Computed values

rev-vdW-DF2 on r²SCAN+rVV10 geometries gives the reaction B-N + NH3 → B-NH2 + H-N of one molecule with one B-N bond in amorphous BN with sp² bonding (bond with min. E$_{TS}$ among those tested) (remark: barely checked against measurements; the glass is a bond-switching model; probably about 0.2 eV too low, to judge by coupled cluster on molecules) an energy barrier relative to the most stable pre-reaction complex at the bond of 0.14 eV.

r²SCAN+rVV10 predicts that the reaction N-H* + RuCp2 → N-Ru(C5H5)* + CpH (RuCp2 = bis(cyclopentadienyl)ruthenium) on AlN(0001) surface terminated by NH$_{2}$ on three quarters of the top Al and by NH$_{3}$ on the remaining quarter (supercell area of 1.00 nm²) (remark: this method missed its lab check on barriers; the polar slab has an unscreened field) has an E$_{TS}$ − E$_{IS}$, with the adsorbed state as initial state (IS) of 3.63 eV and an energy of the transition state with respect to the separated reactants of 3.06 eV.

r²SCAN+rVV10 predicts that the reaction N-H* + Ru(PhEt)(Et-chd) → N-Ru(Et-chd)(PhEt·H)* (Ru(PhEt)(Et-chd) = (1-ethyl-1,4-cyclohexadiene)(ethylbenzene)ruthenium) at a full inhibitor layer of acetylacetone (enol) (bound by Hacac + NH2* → C5H7O2* + NH3; 3.4 per nm²) on amorphous Si$_{3}$N$_{4}$ surface with 4.3 NH$_{2}$ nm⁻² and 4.3 NH nm⁻² (supercell area of 1.16 nm²) (remark: not checked against measurements; crowded by its periodic images; from a constrained structure, not a true saddle; its edge-sharing tetrahedra may be unusually reactive; one patch of a glass that a learned potential made; the slab has a lower form) has an E$_{TS}$ − E$_{IS}$, with the adsorbed state as initial state (IS) of 8.22 eV.

rev-vdW-DF2//r²SCAN+rVV10 gives the reaction O-Hf(MeCp)2(OMe)* + H2O → O-Hf(MeCp)2(OH)* + MeOH (co-reactant's ligand exchange; following O-H* + Hf(MeCp)2Me(OMe) → O-Hf(MeCp)2(OMe)* + CH4; the grafted Hf is bonded to one O of the surface) on hydroxylated m-HfO$_{2}$($\bar{1}$11) with 2.3 terminal and 2.3 bridging OH groups per nm² (surface supercell of 1.31 nm²) (remark: r2SCAN+rVV10 missed its lab check on barriers; a higher saddle may lie on the way; the barrier may be largely the molecule's release from another site) a surface reaction barrier from the adsorbed reactant, E$_{act}$ of 1.48 eV, an E$_{TS}$ − E(separated reactants) of 0.38 eV and a backward barrier from the adsorbed products of 0.86 eV.

HSE06-D3(BJ)//r²SCAN+rVV10 gives the reaction Sb (adatom) + Si (top layer) → Sb (top layer) + Si (adatom) (an adatom's exchange into the top layer) on clean Si(001) 2×1 (surface supercell of 2.36 nm²) (remark: not checked against measurements; a bare dimer is flat rather than buckled in some state; its electronic state is in doubt; other bonds change too) an activation energy of 1.78 eV and a reverse barrier of 1.61 eV.

ωB97M-V//r²SCAN+rVV10 with a CCSD(T) cluster correction predicts that the reaction Ge2H5* → GeH* + GeH4(g) (elimination from an adsorbed fragment; the group's GeH3 leaves with one of its own H atoms) at two bonded surface atoms (Ge-Ge2H5 and Ge-H) on otherwise H-passivated Si(110) surface (surface supercell of 1.25 nm²) (remark: not checked against measurements; the products lie above the transition state; the saddle covers only part of the step) has an activation energy of 1.57 eV and a maximum uphill energy along the full pathway through desorption, from any state to any later one of 1.71 eV.

rev-vdW-DF2//r²SCAN+rVV10 predicts that the reaction N (adatom) + Si (top layer) → N (top layer) + Si (adatom) (an adatom's exchange into the top layer) on clean Si(001)-2x1 with its in-plane lattice constant changed by +1.5% (surface supercell of 2.44 nm²) (remark: not checked against measurements; its electronic state is in doubt) has an activation energy of 1.09 eV and an activation energy of the reverse reaction starting from an intermediate of 0.67 eV.

HSE06-D3(BJ)//r²SCAN+rVV10 predicts that the reaction O-H* + MoOCl4 → O-MoOCl3* + HCl on amorphous Al2O3 with 7.2 OH per nm² (1.11 nm² cell) (remark: r2SCAN+rVV10 missed its lab check on barriers; includes a surface proton's move; one patch of a glass that a learned potential made; other bonds change too; the slab has a lower form) has an E$_{TS}$ − E$_{IS}$, with the adsorbed state as initial state (IS) of 0.36 eV.

r²SCAN+rVV10 predicts that the reaction N2H4 → NH2* + NH2* (dissociative adsorption) on bare W(110) (1.13 nm² cell) (remark: this method missed its lab check on barriers) has a surface reaction barrier from the adsorbed reactant, E$_{act}$ of 0.36 eV, an E$_{TS}$ − E(separated reactants) of -1.67 eV and a reverse barrier of 2.66 eV.

RPBE//r²SCAN+rVV10 gives the reaction Ru(dmbd)(CO)3 → C9H9O3Ru* + H* (by C-H scission; Ru(dmbd)(CO)3 = tricarbonyl(2,3-dimethylbutadiene)ruthenium) on pristine Ru(0001) (supercell area of 1.01 nm²) (remark: r2SCAN+rVV10 missed its lab check on barriers) an E$_{TS}$ − E$_{IS}$, with the adsorbed state as initial state (IS) of 0.62 eV and an energy of the transition state with respect to the separated reactants of -0.28 eV.

HSE06-D3(BJ)//r²SCAN+rVV10 predicts that the reaction AsH3(g) + Cl* → AsH2* + HCl(g) (exchange with a surface group; the two bonds swap partners) at a surface Ge atom on Cl-covered Ge(111) (1.25 nm² cell) (remark: not checked against measurements) has a surface reaction barrier from the adsorbed reactant, E$_{act}$ of 1.41 eV, an E$_{TS}$ − E(separated reactants) of 1.25 eV, a backward barrier from the adsorbed products of 1.67 eV and a maximum uphill energy along the full pathway through desorption, from any state to any later one of 1.41 eV.

RPBE//r²SCAN+rVV10 gives the reaction OH* + H* → H2O(g) (recombinative desorption) at two neighbouring top atoms (Ga-OH and Ga-H) on GaN(0001) surface with spectator H adatoms away from the reaction site (θ_H = 0.75 ML, cell area 1.05 nm²) (remark: r2SCAN+rVV10 missed its lab check on barriers) an activation energy of 1.50 eV, a backward barrier from the adsorbed products of 0.08 eV and a maximum uphill energy along the full pathway through desorption, from any state to any later one of 2.16 eV.

r²SCAN+rVV10 predicts that the reaction SiH3CH3(g) → SiH2CH3* + H* (dissociative adsorption) at the two atoms of one dimer (bare Si and bare Si) on clean Si(001)-2x1, one Sn in the nearest non-bonded like site of the top layer (surface supercell of 2.36 nm²) (remark: this method missed its lab check on barriers) has a surface reaction barrier from the adsorbed reactant, E$_{act}$ of 0.39 eV, an E$_{TS}$ − E(separated reactants) of -0.27 eV and a reverse barrier of 2.02 eV.

r²SCAN+rVV10 gives the etch step Cl2(g) → Cl (held as an anion, near the surface but with no covalent bond to it) + Cl (on a further Si and a further Si), with the surface's Si-Si parted (the first reaction of Cl2 near the Si-Si back bond of (*Si)2SiCl2; once the site has reacted with 1 HCl) on (2×1)-reconstructed Si(100) carrying one H on every dimer atom (cell area 1.18 nm²) (remark: this method missed its lab check on barriers; a lower path may exist; another bond may react more easily) a forward activation barrier starting from the adsorbed reactant of 0.39 eV, an E$_{TS}$ − E$_{separated}$ reactants of 0.11 eV, a reverse barrier of 1.49 eV and an overall activation barrier (maximum energy increase from any state to a subsequent one) of 0.39 eV.

HSE06-D3(BJ)//r²SCAN+rVV10 gives the reaction N-H* + PCl3 → N-PCl2* + HCl on amorphous Si$_{2}$N$_{2}$O (1.7 NH$_{2}$/nm², 3.4 OH/nm², 3.4 NH/nm²) (supercell area of 1.18 nm²) (remark: r2SCAN+rVV10 missed its lab check on barriers; its edge-sharing tetrahedra may be unusually reactive; one patch of a glass that a learned potential made; the saddle covers only part of the step; the slab has a lower form) an E$_{TS}$ − E$_{IS}$, with the adsorbed state as initial state (IS) of 1.02 eV and an energy of the transition state with respect to the separated reactants of 0.37 eV.

rev-vdW-DF2//r²SCAN+rVV10 predicts that the reaction O-H* + Hf(MeCp)2Me(OMe) → O-Hf(MeCp)2(OMe)* + CH4 (Hf(MeCp)2Me(OMe) = methoxo(methyl)bis(methylcyclopentadienyl)hafnium) on hydroxylated m-ZrO$_{2}$($\bar{1}$11) slab carrying 4.5 bridging OH per nm² (supercell area of 1.33 nm²) (remark: r2SCAN+rVV10 missed its lab check on barriers; includes a rearrangement of the surface; other bonds change too) has an E$_{TS}$ − E$_{IS}$, with the adsorbed state as initial state (IS) of 0.61 eV.

r²SCAN+rVV10 gives the reaction [C4H7O]* + Mo(PhEt)2 → [C4H7O]Mo(PhEt)* + PhEt (Mo(PhEt)2 = bis(ethylbenzene)molybdenum) at a full inhibitor layer of butanal (bound by butanal → C4H7O* + ½ H2; 5.6 per nm²) on clean TiN(100) surface (supercell area of 1.78 nm²) (remark: not checked against measurements; a higher saddle may lie on the way; from a constrained structure, not a true saddle; its electronic state is in doubt) an E$_{TS}$ − E$_{IS}$, with the adsorbed state as initial state (IS) of 4.73 eV.

r²SCAN+rVV10 gives the reaction Ru(CO)3(tmm·H)* + H2 → RuH(CO)3* + tmm·H2 on amorphous Ta$_{2}$O$_{5}$ (4.7 OH per nm²) with Ru(tmm)(CO)$_{3}$ chemisorbed as O-Ru(CO)$_{3}$(tmm·H)* via H transfer from O-H* to the tmm ligand (supercell area of 1.27 nm²) (remark: not checked against measurements; one patch of a glass that a learned potential made; the slab has a lower form) an E$_{TS}$ − E$_{IS}$, with the adsorbed state as initial state (IS) of 1.40 eV, an energy of the transition state with respect to the separated reactants of 1.10 eV, an E(adsorbed products) − E(separated reactants) of -0.93 eV, an E(separated products) − E(separated reactants) of 0.33 eV and a product desorption energy of 1.25 eV.

optB88-vdW//r²SCAN+rVV10 predicts that the reaction O-H* + Mo(NtBu)2(NMe2)2 → O-Mo(NtBu)(NHtBu)(NMe2)2* (Mo(NtBu)2(NMe2)2 = bis(tert-butylimido)bis(dimethylamido)molybdenum) on amorphous TiO$_{2}$ with 4.1×10¹⁴ OH/cm² (supercell area of 1.46 nm²) (remark: r2SCAN+rVV10 missed its lab check on barriers; one patch of a glass that a learned potential made) has an E$_{TS}$ − E$_{IS}$, with the adsorbed state as initial state (IS) of 0.24 eV and an energy of the transition state with respect to the separated reactants of -1.58 eV.

ωB97M-V//r²SCAN+rVV10 gives the ligand transfer F* + SiCl4 → Cl* + SiFCl3, which hands Cl to a top In atom (originally bonded to 3 O and 3 F) on In$_{2}$O$_{3}$(111) (bixbyite, Ia-3, fluorinated surface, 3.4 F/nm²) (cell area 1.78 nm²) (remark: r2SCAN+rVV10 missed its lab check on barriers) a forward activation barrier starting from the adsorbed reactant of 0.76 eV, an E$_{TS}$ − E$_{separated}$ reactants of 0.23 eV, a backward barrier from the adsorbed product state of 1.77 eV and an effective activation energy E$_{a}$,eff (largest uphill climb from any state to a later one, desorption included) of 0.76 eV.

HSE06-D3(BJ)//r²SCAN+rVV10 gives the etch step (*O)SiF3 + ClF3(g) → *OClF2 + SiF4(g) (ClF3 breaking the last Si-O back bond; once the site has reacted with 1 HF) on SiO$_{2}$ (amorphous, F coverage 4.1 nm⁻²) (at the silicon atom originally bound to fluorine at 1.56, 1.57 and 1.57 Å and to oxygen at 1.61 Å, with the 1.61 Å bond being cleaved, 1.45 nm² slab model) (remark: r2SCAN+rVV10 missed its lab check on barriers; a lower path may exist; one patch of a glass that a learned potential made; one site of one small amorphous model; the surface is metastable, as it has a lower form) an E(TS) − E(adsorbed reactants) of 0.61 eV, an energy of the transition state with respect to the infinitely separated reactants of 0.45 eV and a largest forward energy span between any two states of the reaction profile, including desorption of 0.61 eV.

r²SCAN+rVV10 predicts that the reaction NH3(g) → NH2* + H* (dissociative adsorption; NH2 goes to the In atom and H to the N atom) at two bonded surface atoms (bare In and bare N) on InN(10$\bar{1}$0) clean surface (surface supercell of 1.61 nm²) (remark: this method missed its lab check on barriers) has a surface reaction barrier from the adsorbed reactant, E$_{act}$ of 0.77 eV, an E$_{TS}$ − E(separated reactants) of -0.70 eV and a reverse barrier of 1.60 eV.

RPBE//r²SCAN+rVV10 gives the reaction C2H5O* + H2O → EtOH + OH* at a full inhibitor layer of ethanol (bound by EtOH → C2H5O* + ½ H2; 4.7 per nm²) on pristine Cu(111) (supercell area of 1.48 nm²) (remark: r2SCAN+rVV10 missed its lab check on layers' densities and losses; includes a rearrangement of the surface) an E$_{TS}$ − E$_{IS}$, with the adsorbed state as initial state (IS) of 0.13 eV.

rev-vdW-DF2//r²SCAN+rVV10 gives the reaction SiH3CH3(g) → SiH2CH3* + H* (dissociative adsorption) at the two atoms of one dimer (bare Si and bare Si) on clean Si(001)-2x1, one C in the nearest non-bonded like site of the top layer (surface supercell of 2.36 nm²) (remark: r2SCAN+rVV10 missed its lab check on barriers) a surface reaction barrier from the adsorbed reactant, E$_{act}$ of 0.29 eV, an E$_{TS}$ − E(separated reactants) of -0.21 eV and a reverse barrier of 1.93 eV.